Simulation summary

Within LDA, MnSbS3 (space group No. 12) (remark: doubtful: it includes the strain energy of another functional's geometry) is found to have an E_form of -0.4 eV atom⁻¹. GaIn4P4As (space group No. 160) was studied in SevenNet-0 (machine-learned potential), where its volume per atom equals 26 Å3/atom. CuSbCl4 (space group No. 10) was studied in LDA, where its G_H equals 10.88 GPa, its modulus of elasticity (Hill average) equals 29.93 GPa, its Poisson's ratio (Voigt–Reuss–Hill average) equals 0.375, its aggregate compressional wave velocity V_P equals 3.668 km s⁻¹ and its polycrystalline transverse sound velocity equals 1.638 km s⁻¹. Within rSCAN, Ba2ScNbO6 (space group No. 123) (remark: doubtful: it includes the strain energy of another functional's geometry) is found to have an E_form of -3.4 eV atom⁻¹.